Simulation summary

- Mn₆Cr₂O₉ (manganese chromium oxide) (space group R-3): r2SCAN+U formation energy per atom -2.04 eV per atom
- CoFeCl₄ (cobalt iron chloride) (space group Imma): r2SCAN+rVV10 (remark: the magnetic order is undecided) net magnetization 1.17 μB/atom
- Mo₃GeSi₅ (space group I4mm): DFT (r2SCAN) theoretical band-gap energy 0.00 eV
- Cs2NaSbF6 (space group P4/nmm): r2SCAN+rVV10 net magnetization 0.00 μB/atom
- K₂Mn₃S₄ (potassium manganese sulfide) (space group P2/c): r2SCAN+rVV10 density ρ 3.00 g/cm³, formation energy with respect to competing phases -50 meV/atom, cohesion energy 4.02 eV per atom; vs measured: K2Mn3S4 (orthorhombic): density 2.83 g/cm³ (single crystal, X-ray)
- Co₂NiZn intermetallic (space group Pmma): DFT (r2SCAN) atomic volume 11.3 Å3/atom
- BaCa2Sb2 (space group P-3m1): diffusion Monte Carlo on cohesion (with LDA's fixed nodes, against r2SCAN+rVV10) diffusion Monte Carlo correction to the cohesive energy -0.33 eV per atom
- Ru₂SrGeB (space group F222): DFT-PBE formation energy per atom -0.34 eV per atom
- Na₃SrMnO₅ (sodium strontium manganese oxide) (space group P1), double counting: following, kelvin: 1200: PBEsol+DMFT at 1200 K DMFT magnetic-ion character of the band-edge states (lesser of the two edge values, 0 if there is no gap or a broad band defines it) 49 %
- perovskite VKF₃: r2SCAN+rVV10 net magnetization 0.00 μB/atom
- ScCo2Ge2 (space group I4/mmm): DFT (r2SCAN) formation energy per atom -0.45 eV per atom
- Sr₂BiI (strontium bismuth iodide) (space group R-3m): DFT-PBE density ρ 5.05 g/cm³, formation energy with respect to competing phases -31 meV/atom, cohesion energy 3.01 eV per atom
- BiMnTaO₆ (bismuth manganese tantalum oxide) (space group P312): DFT (r2SCAN) density ρ 7.93 g/cm³, formation energy with respect to competing phases 22 meV/atom, cohesion energy 5.65 eV per atom
- TaI₃Cl₂ (space group P-1): r2SCAN+rVV10 density ρ 5.00 g/cm³, formation energy with respect to competing phases 19 meV/atom, cohesion energy 3.51 eV per atom
- Ba₂Rh₃ZnP₄ (barium rhodium zinc phosphide) (space group C222): DFT (r2SCAN) net magnetization 0.00 μB/atom
- Fe3CrO6 (space group R32): r2SCAN+U (remark: the magnetic order is undecided) net magnetization 0.40 μB/atom